Computed values

r²SCAN gives YPt4In in F-43m a wavelength (dip in reflectance) of 700 nm and a reflectance (dip in reflectance) of 52 %.